Calculated properties

Compound  System  Theory  Remark  Result
β-Si3N4(0001) with 6.0 NH2 and 6.0 NH per nm²  band of the N-H stretch of NH bonded to two Si (one mode per cell) at the reacting site before the step N-HfCl3* + NH3 → N-HfCl2(NH2)* + HCl (earlier: HfCl4 binds at N-H and loses Cl as HCl), 1.5 nm² cell  GGA-PBEsol  -  mean length of the bonds involved in the stretch 1.026 angstrom
otherwise hydrogen-covered silicon (110) face  band of the Si-H stretch of SiH bonded to three Si (3 modes per cell) at the reacting site after the step AsH3(g) → AsH2* + H* (at two bonded surface atoms (bare Si and bare Si)), cell covering 1.3 square nanometres  GGA-PBEsol  the product may have lower forms  mean length of the bonds involved in the stretch 1.508 angstrom
amorphous SiO2 surface carrying 4.1 × 10¹⁴ OH/cm²  band of the O-H stretch of weakly hydrogen-bonded OH bonded to Si (the lower in wavenumber of 2 such; one mode per cell) at the reacting site before the step O-H* + O-MoCl4* → (O)2MoCl3* + HCl (earlier: MoCl5 binds at O-H and loses Cl as HCl), cell covering 1.5 square nanometres  r2SCAN+rVV10  one small patch, and a learned potential made the glass  mean length of the bonds involved in the stretch 0.972 angstrom; Cartesian spring constant between the bonded atoms along the internuclear axis 43.9 eV/Å²; hydrogen-bonding distance r(H···Cl) 2.23 angstrom